Relaxed structures from a DFT study of Ir(MeCp)(chd) adsorbed on Ir(211) precovered with 7.7 O per nm²

They can include metastable forms and reference structures, such as a clean host or a free molecule. Learned potentials proposed many of the starting structures, and made any amorphous part.

A slab (C12H15Ir121O14), relaxed in rev-vdW-DF2 with the first 60 atoms held:
162
Lattice="13.643 0 0 -2.7286 13.3674 0 0 0 30" pbc="T T F"
Ir 6.822 0 6
Ir -0.273 1.337 6
Ir 6.276 2.674 6
Ir -0.819 4.01 6
Ir 5.73 5.347 6
Ir -1.364 6.684 6
Ir 5.184 8.02 6
Ir -1.91 9.357 6
Ir 4.639 10.694 6
Ir -2.456 12.031 6
Ir 2.183 0.446 6.788
Ir 8.732 1.782 6.788
Ir 1.637 3.119 6.788
Ir 8.186 4.456 6.788
Ir 1.091 5.792 6.788
Ir 7.64 7.129 6.788
Ir 0.546 8.466 6.788
Ir 7.094 9.803 6.788
Ir 0 11.139 6.788
Ir 6.549 12.476 6.788
Ir 11.187 0.891 7.575
Ir 4.093 2.228 7.575
Ir 10.642 3.565 7.575
Ir 3.547 4.901 7.575
Ir 10.096 6.238 7.575
Ir 3.002 7.575 7.575
Ir 9.55 8.912 7.575
Ir 2.456 10.248 7.575
Ir 9.004 11.585 7.575
Ir 1.91 12.922 7.575
Ir 0 0 8.363
Ir 6.549 1.337 8.363
Ir -0.546 2.674 8.363
Ir 6.003 4.01 8.363
Ir -1.091 5.347 8.363
Ir 5.457 6.684 8.363
Ir -1.637 8.02 8.363
Ir 4.912 9.357 8.363
Ir -2.183 10.694 8.363
Ir 4.366 12.031 8.363
Ir 9.004 0.446 9.151
Ir 1.91 1.782 9.151
Ir 8.459 3.119 9.151
Ir 1.364 4.456 9.151
Ir 7.913 5.792 9.151
Ir 0.819 7.129 9.151
Ir 7.367 8.466 9.151
Ir 0.273 9.803 9.151
Ir 6.822 11.139 9.151
Ir -0.273 12.476 9.151
Ir 4.366 0.891 9.938
Ir 10.914 2.228 9.938
Ir 3.82 3.565 9.938
Ir 10.369 4.901 9.938
Ir 3.274 6.238 9.938
Ir 9.823 7.575 9.938
Ir 2.729 8.912 9.938
Ir 9.277 10.248 9.938
Ir 2.183 11.585 9.938
Ir 8.732 12.922 9.938
Ir 13.357 1.328 10.729
Ir 6.262 2.687 10.704
Ir 5.708 5.337 10.717
Ir 12.266 6.676 10.713
Ir 5.179 8.018 10.69
Ir 11.713 9.364 10.746
Ir 4.605 10.691 10.712
Ir 11.171 12.041 10.728
Ir 4.087 13.353 10.69
Ir 12.802 4.005 10.752
Ir 8.19 4.443 11.443
Ir 2.165 0.469 11.501
Ir 8.703 1.779 11.504
Ir 1.62 3.124 11.474
Ir 1.082 5.771 11.458
Ir 7.623 7.126 11.509
Ir 0.528 8.452 11.476
Ir 7.065 9.784 11.516
Ir -0.018 11.136 11.462
Ir 6.522 12.478 11.458
Ir 11.173 0.892 12.265
Ir 4.104 2.241 12.289
Ir 10.641 3.556 12.261
Ir 3.54 4.901 12.274
Ir 10.096 6.239 12.284
Ir 2.976 7.57 12.286
Ir 9.553 8.914 12.273
Ir 2.44 10.248 12.3
Ir 8.973 11.565 12.3
Ir 1.901 12.914 12.278
Ir 6.503 1.32 13.024
Ir 5.429 6.716 13.039
Ir 4.883 9.32 13.042
Ir 5.949 4.01 13.15
Ir 4.319 12.017 13.124
Ir 12.991 2.715 13.157
Ir 12.532 5.359 13.172
Ir -1.644 8.051 13.16
Ir 10.855 13.282 13.169
Ir 11.45 10.636 13.263
Ir 7.93 5.724 13.755
Ir 0.816 7.131 13.787
Ir 0.293 9.756 13.792
Ir 6.785 11.173 13.78
Ir -0.184 12.493 13.808
Ir 8.882 0.425 13.891
Ir 2.062 1.851 13.916
Ir 8.348 3.095 13.877
Ir 1.32 4.48 13.892
Ir 7.286 8.43 13.976
O 0.184 1.449 14.499
Ir 9.779 7.506 14.531
Ir 3.845 3.674 14.649
Ir 10.33 4.931 14.597
Ir 9.162 10.248 14.571
Ir 8.633 12.864 14.602
Ir 4.42 0.817 14.651
Ir 10.842 2.236 14.664
Ir 3.43 6.335 14.667
Ir 2.759 8.879 14.652
Ir 2.135 11.568 14.654
O -1.948 12.13 14.67
O 6.995 4.305 14.895
O -0.038 5.677 14.927
O 5.372 12.131 14.902
O 8.876 1.817 15.367
O 1.919 3.243 15.404
O 4.654 2.305 15.817
Ir 11.328 9.166 15.81
O 11.569 0.807 15.9
O 10.989 3.816 15.928
O 4.154 5.08 15.942
O 3.393 7.701 16.044
O 2.756 10.306 15.97
O 2.168 12.948 16.043
C 7.365 7.658 16.087
C 7.048 9.047 16.096
H 6.632 6.86 16.228
H 6.043 9.441 16.262
C 8.812 7.493 16.417
H 0.427 8.318 16.363
H 0.014 10.869 16.392
C 8.272 9.839 16.466
C 9.329 8.832 16.845
C -0.434 8.759 16.866
C -0.661 10.169 16.884
H 9.098 6.615 17.007
H 7.263 11.684 17.008
H 12.189 6.899 17.267
H -2.213 11.597 17.329
C 8.047 11.015 17.393
C -1.482 7.978 17.454
C -1.893 10.563 17.49
H 8.96 11.606 17.54
H 9.641 8.905 17.886
H 7.708 10.649 18.381
C 11.664 8.421 18.818
C 11.427 9.946 18.84
H 10.759 7.861 19.1
H 10.398 10.193 19.142
H -1.213 8.129 19.557
H -1.566 10.434 19.586

A slab (C12H15Ir121O14), relaxed in rev-vdW-DF2 with the first 60 atoms held:
162
Lattice="13.643 0 0 -2.7286 13.3674 0 0 0 30" pbc="T T F"
Ir 6.822 0 6
Ir -0.273 1.337 6
Ir 6.276 2.674 6
Ir -0.819 4.01 6
Ir 5.73 5.347 6
Ir -1.364 6.684 6
Ir 5.184 8.02 6
Ir -1.91 9.357 6
Ir 4.639 10.694 6
Ir -2.456 12.031 6
Ir 2.183 0.446 6.788
Ir 8.732 1.782 6.788
Ir 1.637 3.119 6.788
Ir 8.186 4.456 6.788
Ir 1.091 5.792 6.788
Ir 7.64 7.129 6.788
Ir 0.546 8.466 6.788
Ir 7.094 9.803 6.788
Ir 0 11.139 6.788
Ir 6.549 12.476 6.788
Ir 11.187 0.891 7.575
Ir 4.093 2.228 7.575
Ir 10.642 3.565 7.575
Ir 3.547 4.901 7.575
Ir 10.096 6.238 7.575
Ir 3.002 7.575 7.575
Ir 9.55 8.912 7.575
Ir 2.456 10.248 7.575
Ir 9.004 11.585 7.575
Ir 1.91 12.922 7.575
Ir 0 0 8.363
Ir 6.549 1.337 8.363
Ir -0.546 2.674 8.363
Ir 6.003 4.01 8.363
Ir -1.091 5.347 8.363
Ir 5.457 6.684 8.363
Ir -1.637 8.02 8.363
Ir 4.912 9.357 8.363
Ir -2.183 10.694 8.363
Ir 4.366 12.031 8.363
Ir 9.004 0.446 9.151
Ir 1.91 1.782 9.151
Ir 8.459 3.119 9.151
Ir 1.364 4.456 9.151
Ir 7.913 5.792 9.151
Ir 0.819 7.129 9.151
Ir 7.367 8.466 9.151
Ir 0.273 9.803 9.151
Ir 6.822 11.139 9.151
Ir -0.273 12.476 9.151
Ir 4.366 0.891 9.938
Ir 10.914 2.228 9.938
Ir 3.82 3.565 9.938
Ir 10.369 4.901 9.938
Ir 3.274 6.238 9.938
Ir 9.823 7.575 9.938
Ir 2.729 8.912 9.938
Ir 9.277 10.248 9.938
Ir 2.183 11.585 9.938
Ir 8.732 12.922 9.938
Ir 13.353 1.335 10.697
Ir 6.249 2.675 10.708
Ir 12.798 4.012 10.716
Ir 5.707 5.335 10.713
Ir 12.255 6.67 10.711
Ir 5.162 8.017 10.696
Ir 11.702 9.359 10.712
Ir 4.609 10.697 10.714
Ir 11.164 12.019 10.716
Ir 4.07 13.356 10.707
Ir 8.17 4.452 11.441
Ir 1.082 5.786 11.446
Ir -0.014 11.138 11.438
Ir 6.536 12.473 11.447
Ir 2.156 0.444 11.516
Ir 8.704 1.779 11.497
Ir 1.605 3.109 11.511
Ir 7.618 7.119 11.49
Ir 0.519 8.464 11.498
Ir 7.059 9.802 11.481
Ir 11.181 0.894 12.293
Ir 4.091 2.232 12.308
Ir 10.644 3.566 12.303
Ir 3.548 4.889 12.293
Ir 10.089 6.236 12.3
Ir 2.994 7.578 12.292
Ir 9.563 8.916 12.302
Ir 2.458 10.25 12.306
Ir 8.999 11.574 12.297
Ir 1.901 12.925 12.296
Ir 13.619 0.012 13.061
Ir 6.535 1.335 13.064
Ir 13.093 2.65 13.072
Ir 5.445 6.708 13.082
Ir 11.993 8.017 13.071
Ir 4.913 9.328 13.085
Ir 5.98 4.009 13.154
Ir 12.522 5.34 13.175
Ir 11.435 10.687 13.174
Ir 4.338 12.018 13.166
Ir 8.991 0.482 13.817
Ir 8.459 3.081 13.822
Ir 1.367 4.459 13.797
Ir 7.889 5.809 13.808
Ir 0.808 7.161 13.816
Ir 7.357 8.463 13.771
Ir 0.268 9.771 13.818
Ir 6.806 11.101 13.809
Ir -0.279 12.466 13.801
Ir 1.89 1.771 13.884
Ir 4.407 0.846 14.643
Ir 8.793 12.902 14.648
Ir 10.909 2.237 14.655
Ir 3.776 3.604 14.653
Ir 10.362 4.916 14.675
Ir 3.349 6.25 14.664
Ir 9.813 7.537 14.66
Ir 2.739 8.897 14.667
Ir 9.208 10.268 14.669
Ir 2.179 11.601 14.674
O 7.132 4.228 14.873
O 0.041 5.598 14.887
O -1.059 10.918 14.897
O 5.512 12.276 14.872
H 0.306 0.828 15.682
O 4.532 2.327 15.891
O 9.871 8.979 15.944
O 11.565 0.974 15.963
C 1.109 1.521 15.993
O 10.968 3.622 16.001
O 3.803 4.959 16.04
O 10.331 6.292 16.041
O 3.362 7.651 16.002
O 2.761 10.3 15.987
O 9.228 11.636 16.05
O 2.149 12.973 16.052
H -0.098 3.454 16.234
C 0.69 2.805 16.611
H -0.216 13.345 16.918
C 2.061 0.965 16.974
C 1.543 3.127 17.698
C 2.368 1.952 17.938
H 2.401 5.051 17.966
H 8.847 13.153 18.178
Ir 0.271 1.375 18.255
H 0.661 4.972 18.339
H 11.191 2.249 18.352
C 1.613 4.428 18.42
H 3.123 1.868 18.716
C 12.11 0.387 18.916
C 11.907 1.791 19.04
H 1.861 4.287 19.482
H 10.846 12.181 19.46
C 10.536 13.219 19.585
H 12.286 3.57 20.168
C 0.379 0.846 20.307
C 12.122 2.5 20.363
H 1.363 0.535 20.673
H 11.193 2.434 20.956
C -0.33 1.897 21.138
H 0.389 2.681 21.42
H 12.981 1.43 22.082

A slab (C12H15Ir121O14), relaxed in rev-vdW-DF2 with the first 60 atoms held:
162
Lattice="13.643 0 0 -2.7286 13.3674 0 0 0 30" pbc="T T F"
Ir 6.822 0 6
Ir -0.273 1.337 6
Ir 6.276 2.674 6
Ir -0.819 4.01 6
Ir 5.73 5.347 6
Ir -1.364 6.684 6
Ir 5.184 8.02 6
Ir -1.91 9.357 6
Ir 4.639 10.694 6
Ir -2.456 12.031 6
Ir 2.183 0.446 6.788
Ir 8.732 1.782 6.788
Ir 1.637 3.119 6.788
Ir 8.186 4.456 6.788
Ir 1.091 5.792 6.788
Ir 7.64 7.129 6.788
Ir 0.546 8.466 6.788
Ir 7.094 9.803 6.788
Ir 0 11.139 6.788
Ir 6.549 12.476 6.788
Ir 11.187 0.891 7.575
Ir 4.093 2.228 7.575
Ir 10.642 3.565 7.575
Ir 3.547 4.901 7.575
Ir 10.096 6.238 7.575
Ir 3.002 7.575 7.575
Ir 9.55 8.912 7.575
Ir 2.456 10.248 7.575
Ir 9.004 11.585 7.575
Ir 1.91 12.922 7.575
Ir 0 0 8.363
Ir 6.549 1.337 8.363
Ir -0.546 2.674 8.363
Ir 6.003 4.01 8.363
Ir -1.091 5.347 8.363
Ir 5.457 6.684 8.363
Ir -1.637 8.02 8.363
Ir 4.912 9.357 8.363
Ir -2.183 10.694 8.363
Ir 4.366 12.031 8.363
Ir 9.004 0.446 9.151
Ir 1.91 1.782 9.151
Ir 8.459 3.119 9.151
Ir 1.364 4.456 9.151
Ir 7.913 5.792 9.151
Ir 0.819 7.129 9.151
Ir 7.367 8.466 9.151
Ir 0.273 9.803 9.151
Ir 6.822 11.139 9.151
Ir -0.273 12.476 9.151
Ir 4.366 0.891 9.938
Ir 10.914 2.228 9.938
Ir 3.82 3.565 9.938
Ir 10.369 4.901 9.938
Ir 3.274 6.238 9.938
Ir 9.823 7.575 9.938
Ir 2.729 8.912 9.938
Ir 9.277 10.248 9.938
Ir 2.183 11.585 9.938
Ir 8.732 12.922 9.938
Ir 13.351 1.333 10.712
Ir 6.258 2.684 10.718
Ir 12.802 4.005 10.748
Ir 5.709 5.335 10.718
Ir 12.272 6.67 10.698
Ir 5.18 8.02 10.686
Ir 11.712 9.359 10.718
Ir 4.617 10.693 10.7
Ir 11.174 12.046 10.708
Ir 4.068 13.354 10.71
Ir 8.188 4.452 11.449
Ir 2.151 0.456 11.517
Ir 8.711 1.786 11.491
Ir 1.616 3.11 11.505
Ir 1.082 5.771 11.464
Ir 7.622 7.125 11.512
Ir 0.529 8.463 11.481
Ir 7.075 9.795 11.51
Ir -0.037 11.145 11.495
Ir 6.529 12.477 11.458
Ir 11.162 0.894 12.273
Ir 4.104 2.236 12.293
Ir 10.631 3.558 12.264
Ir 3.544 4.898 12.281
Ir 10.108 6.257 12.301
Ir 2.977 7.572 12.283
Ir 9.543 8.911 12.278
Ir 2.443 10.253 12.289
Ir 9.016 11.56 12.306
Ir 1.907 12.907 12.276
Ir 5.424 6.716 13.033
Ir 4.886 9.325 13.029
Ir 6.505 1.322 13.052
Ir 12.971 2.725 13.136
Ir 11.999 8.038 13.092
Ir 4.339 12.006 13.129
Ir 10.871 13.237 13.117
Ir 5.957 4.026 13.161
Ir 12.533 5.369 13.159
Ir -2.167 10.696 13.192
Ir 7.963 5.751 13.771
Ir 0.834 7.135 13.782
Ir 0.251 9.79 13.791
Ir 6.832 11.182 13.756
Ir -0.267 12.437 13.847
Ir 8.914 0.439 13.881
Ir 8.363 3.097 13.876
Ir 1.331 4.439 13.88
Ir 7.292 8.436 13.941
Ir 2.079 1.817 14.023
O 0.163 1.413 14.416
Ir 10.349 4.963 14.62
Ir 9.818 7.578 14.589
Ir 2.214 11.552 14.643
Ir 8.717 12.849 14.619
Ir 4.546 0.836 14.666
Ir 10.849 2.242 14.668
Ir 3.868 3.686 14.674
Ir 3.427 6.336 14.663
Ir 2.741 8.89 14.65
Ir 9.203 10.229 14.69
O 7.023 4.319 14.892
O -0.009 5.658 14.902
O 5.406 12.159 14.879
O 2.489 0.328 15.384
O 8.877 1.814 15.37
O 1.915 3.286 15.432
Ir -1.854 9.314 15.463
O 4.718 2.38 15.827
O 11.601 0.817 15.898
O 11.005 3.819 15.926
O 2.528 12.948 15.94
O 4.166 5.118 15.954
O 3.351 7.693 16.044
C 7.284 7.683 16.027
C 6.665 8.975 15.982
O 2.814 10.28 15.989
H 5.589 9.142 16.066
H 6.725 6.753 16.154
C 8.719 7.827 16.418
C 7.65 9.982 16.455
H 0.72 10.207 16.537
H 0.209 7.683 16.595
C 8.875 9.288 16.676
H 6.427 11.757 16.771
C -0.519 8.427 16.925
C -0.251 9.834 16.857
H -1.27 11.739 16.875
H 9.109 7.121 17.161
C -1.365 10.684 17.154
C 7.235 11.187 17.247
H 11.505 7.064 17.288
C 11.816 8.108 17.385
H 9.597 9.679 17.373
H 8.083 11.855 17.45
H 6.843 10.827 18.216
C 11.481 10.391 18.404
H 10.516 10.921 18.375
C 11.312 8.871 18.599
H 10.275 8.599 18.84
H -1.619 10.838 19.256
H -1.734 8.525 19.461

A slab (C12H15Ir121O14), relaxed in rev-vdW-DF2 with the first 60 atoms held:
162
Lattice="13.643 0 0 -2.7286 13.3674 0 0 0 30" pbc="T T F"
Ir 6.822 0 6
Ir -0.273 1.337 6
Ir 6.276 2.674 6
Ir -0.819 4.01 6
Ir 5.73 5.347 6
Ir -1.364 6.684 6
Ir 5.184 8.02 6
Ir -1.91 9.357 6
Ir 4.639 10.694 6
Ir -2.456 12.031 6
Ir 2.183 0.446 6.788
Ir 8.732 1.782 6.788
Ir 1.637 3.119 6.788
Ir 8.186 4.456 6.788
Ir 1.091 5.792 6.788
Ir 7.64 7.129 6.788
Ir 0.546 8.466 6.788
Ir 7.094 9.803 6.788
Ir 0 11.139 6.788
Ir 6.549 12.476 6.788
Ir 11.187 0.891 7.575
Ir 4.093 2.228 7.575
Ir 10.642 3.565 7.575
Ir 3.547 4.901 7.575
Ir 10.096 6.238 7.575
Ir 3.002 7.575 7.575
Ir 9.55 8.912 7.575
Ir 2.456 10.248 7.575
Ir 9.004 11.585 7.575
Ir 1.91 12.922 7.575
Ir 0 0 8.363
Ir 6.549 1.337 8.363
Ir -0.546 2.674 8.363
Ir 6.003 4.01 8.363
Ir -1.091 5.347 8.363
Ir 5.457 6.684 8.363
Ir -1.637 8.02 8.363
Ir 4.912 9.357 8.363
Ir -2.183 10.694 8.363
Ir 4.366 12.031 8.363
Ir 9.004 0.446 9.151
Ir 1.91 1.782 9.151
Ir 8.459 3.119 9.151
Ir 1.364 4.456 9.151
Ir 7.913 5.792 9.151
Ir 0.819 7.129 9.151
Ir 7.367 8.466 9.151
Ir 0.273 9.803 9.151
Ir 6.822 11.139 9.151
Ir -0.273 12.476 9.151
Ir 4.366 0.891 9.938
Ir 10.914 2.228 9.938
Ir 3.82 3.565 9.938
Ir 10.369 4.901 9.938
Ir 3.274 6.238 9.938
Ir 9.823 7.575 9.938
Ir 2.729 8.912 9.938
Ir 9.277 10.248 9.938
Ir 2.183 11.585 9.938
Ir 8.732 12.922 9.938
Ir 13.347 1.323 10.711
Ir 6.255 2.67 10.697
Ir 12.794 4.013 10.711
Ir 5.701 5.351 10.714
Ir 12.256 6.673 10.717
Ir 5.161 8.008 10.707
Ir 11.716 9.354 10.697
Ir 4.612 10.696 10.708
Ir 11.16 12.033 10.715
Ir 4.07 13.356 10.713
Ir 2.173 0.441 11.444
Ir 1.076 5.794 11.441
Ir 7.628 7.127 11.448
Ir 6.533 12.473 11.44
Ir 8.709 1.772 11.49
Ir 1.61 3.115 11.498
Ir 8.151 4.457 11.482
Ir 0.519 8.466 11.518
Ir 7.067 9.8 11.497
Ir -0.033 11.131 11.509
Ir 11.181 0.89 12.301
Ir 4.086 2.232 12.292
Ir 10.653 3.569 12.301
Ir 3.55 4.902 12.306
Ir 10.093 6.229 12.298
Ir 2.996 7.579 12.295
Ir 9.543 8.914 12.292
Ir 2.456 10.251 12.308
Ir 9.005 11.588 12.303
Ir 1.908 12.91 12.292
Ir 6.536 1.362 13.084
Ir 13.084 2.67 13.07
Ir 6.005 3.982 13.086
Ir 11.984 8.038 13.066
Ir 4.898 9.355 13.063
Ir 11.451 10.674 13.068
Ir 12.525 5.341 13.169
Ir 5.431 6.671 13.167
Ir 4.343 12.029 13.154
Ir 10.884 13.36 13.177
Ir 8.98 0.462 13.807
Ir 1.897 1.809 13.814
Ir 8.45 3.118 13.771
Ir 1.365 4.417 13.818
Ir 7.901 5.756 13.812
Ir 0.817 7.117 13.802
Ir 7.352 8.503 13.817
Ir 6.819 11.103 13.82
Ir -0.275 12.476 13.801
Ir 0.257 9.799 13.881
Ir 2.758 8.861 14.643
Ir 2.15 11.639 14.644
Ir 4.446 0.898 14.666
Ir 10.905 2.192 14.661
Ir 3.829 3.555 14.668
Ir 10.303 4.918 14.667
Ir 3.267 6.248 14.674
Ir 9.888 7.569 14.653
Ir 9.267 10.251 14.656
Ir 8.724 12.935 14.676
O 1.138 0.238 14.888
O 0.034 5.546 14.891
O 6.605 6.928 14.874
O 5.494 12.251 14.874
H -1.543 10.007 15.699
O 10.971 3.634 15.945
O 2.909 10.342 15.875
O 11.421 0.945 16.04
O 4.465 2.31 15.992
O 3.837 4.954 15.998
O 10.359 6.295 16.039
O 9.912 8.992 15.979
C -0.533 9.659 15.993
O 9.309 11.636 16.005
H -0.994 7.426 16.149
O 3.236 7.626 16.053
O 2.139 12.974 16.052
C -0.464 8.291 16.542
C 0.166 10.475 17.016
H 0.258 11.559 16.995
C 0.422 8.253 17.651
H 1.888 6.743 17.921
C 0.827 9.619 17.928
H 0.219 6.186 18.193
Ir -1.372 9.445 18.223
H 9.669 10.517 18.199
C 0.911 7.026 18.344
H 9.881 7.969 18.54
H 1.531 9.924 18.699
C 10.354 10.1 18.942
C 10.496 8.676 19.096
H -2.269 11.954 19.308
H 1.046 7.197 19.421
C 11.341 10.898 19.589
H 11.903 7.236 19.878
C 11.629 8.296 19.901
C -1.815 10.561 20.985
C -1.677 9.036 21.178
H -0.852 11.062 21.159
H -0.653 8.772 21.485
H 11.12 10.988 21.718
H 11.301 8.672 21.982

A slab (C12H15Ir121O14), relaxed in rev-vdW-DF2 with the first 60 atoms held:
162
Lattice="13.643 0 0 -2.7286 13.3674 0 0 0 30" pbc="T T F"
Ir 6.822 0 6
Ir -0.273 1.337 6
Ir 6.276 2.674 6
Ir -0.819 4.01 6
Ir 5.73 5.347 6
Ir -1.364 6.684 6
Ir 5.184 8.02 6
Ir -1.91 9.357 6
Ir 4.639 10.694 6
Ir -2.456 12.031 6
Ir 2.183 0.446 6.788
Ir 8.732 1.782 6.788
Ir 1.637 3.119 6.788
Ir 8.186 4.456 6.788
Ir 1.091 5.792 6.788
Ir 7.64 7.129 6.788
Ir 0.546 8.466 6.788
Ir 7.094 9.803 6.788
Ir 0 11.139 6.788
Ir 6.549 12.476 6.788
Ir 11.187 0.891 7.575
Ir 4.093 2.228 7.575
Ir 10.642 3.565 7.575
Ir 3.547 4.901 7.575
Ir 10.096 6.238 7.575
Ir 3.002 7.575 7.575
Ir 9.55 8.912 7.575
Ir 2.456 10.248 7.575
Ir 9.004 11.585 7.575
Ir 1.91 12.922 7.575
Ir 0 0 8.363
Ir 6.549 1.337 8.363
Ir -0.546 2.674 8.363
Ir 6.003 4.01 8.363
Ir -1.091 5.347 8.363
Ir 5.457 6.684 8.363
Ir -1.637 8.02 8.363
Ir 4.912 9.357 8.363
Ir -2.183 10.694 8.363
Ir 4.366 12.031 8.363
Ir 9.004 0.446 9.151
Ir 1.91 1.782 9.151
Ir 8.459 3.119 9.151
Ir 1.364 4.456 9.151
Ir 7.913 5.792 9.151
Ir 0.819 7.129 9.151
Ir 7.367 8.466 9.151
Ir 0.273 9.803 9.151
Ir 6.822 11.139 9.151
Ir -0.273 12.476 9.151
Ir 4.366 0.891 9.938
Ir 10.914 2.228 9.938
Ir 3.82 3.565 9.938
Ir 10.369 4.901 9.938
Ir 3.274 6.238 9.938
Ir 9.823 7.575 9.938
Ir 2.729 8.912 9.938
Ir 9.277 10.248 9.938
Ir 2.183 11.585 9.938
Ir 8.732 12.922 9.938
Ir 13.347 1.323 10.711
Ir 6.255 2.67 10.697
Ir 12.794 4.012 10.711
Ir 5.701 5.351 10.714
Ir 12.256 6.672 10.717
Ir 5.161 8.008 10.707
Ir 11.716 9.354 10.697
Ir 4.612 10.696 10.708
Ir 11.16 12.033 10.715
Ir 4.069 13.356 10.713
Ir 2.173 0.441 11.445
Ir 1.076 5.794 11.441
Ir 7.628 7.127 11.448
Ir 6.533 12.473 11.44
Ir 8.71 1.772 11.49
Ir 1.61 3.115 11.498
Ir 8.151 4.456 11.482
Ir 0.519 8.466 11.518
Ir 7.067 9.8 11.497
Ir -0.033 11.13 11.509
Ir 11.181 0.889 12.301
Ir 4.086 2.231 12.292
Ir 10.653 3.569 12.301
Ir 3.55 4.902 12.306
Ir 10.093 6.229 12.298
Ir 2.996 7.578 12.295
Ir 9.543 8.914 12.292
Ir 2.456 10.251 12.309
Ir 9.005 11.588 12.303
Ir 1.908 12.91 12.292
Ir 6.536 1.362 13.084
Ir 13.084 2.67 13.07
Ir 6.005 3.982 13.086
Ir 11.984 8.037 13.065
Ir 4.898 9.355 13.063
Ir 11.451 10.673 13.068
Ir 12.525 5.34 13.169
Ir 5.431 6.671 13.167
Ir 4.343 12.029 13.155
Ir 10.884 13.36 13.177
Ir 8.98 0.462 13.807
Ir 1.897 1.809 13.814
Ir 8.45 3.117 13.771
Ir 1.365 4.417 13.818
Ir 7.901 5.756 13.811
Ir 0.817 7.117 13.802
Ir 7.352 8.503 13.817
Ir 6.818 11.103 13.82
Ir -0.275 12.475 13.802
Ir 0.257 9.798 13.882
Ir 2.759 8.86 14.643
Ir 2.15 11.639 14.644
Ir 4.445 0.897 14.666
Ir 10.905 2.192 14.661
Ir 3.829 3.555 14.668
Ir 10.303 4.918 14.667
Ir 3.267 6.248 14.674
Ir 9.886 7.568 14.652
Ir 9.268 10.251 14.656
Ir 8.724 12.935 14.676
O 1.137 0.238 14.888
O 0.034 5.544 14.891
O 6.605 6.928 14.874
O 5.494 12.251 14.874
H -1.538 10.007 15.703
O 10.971 3.634 15.945
O 2.91 10.342 15.874
O 11.421 0.945 16.04
O 4.465 2.31 15.992
O 3.837 4.954 15.998
O 10.356 6.294 16.039
O 9.91 8.991 15.979
C -0.532 9.649 15.996
O 9.31 11.635 16.004
H -1.013 7.419 16.133
O 3.235 7.625 16.053
O 2.136 12.973 16.053
C -0.473 8.275 16.532
C 0.176 10.45 17.025
H 0.277 11.533 17.013
C 0.413 8.219 17.64
H 1.868 6.695 17.897
C 0.83 9.58 17.928
H 0.194 6.15 18.165
Ir -1.37 9.419 18.224
H 9.66 10.465 18.191
C 0.893 6.983 18.322
H 9.896 7.921 18.54
H 1.537 9.873 18.701
C 10.347 10.058 18.937
C 10.504 8.636 19.095
H -2.296 11.924 19.296
H 1.029 7.144 19.4
C 11.325 10.869 19.582
H 11.924 7.214 19.886
C 11.639 8.271 19.904
C -1.83 10.542 20.98
C -1.682 9.019 21.18
H -0.871 11.052 21.152
H -0.658 8.765 21.496
H 11.101 10.967 21.71
H 11.293 8.654 21.981
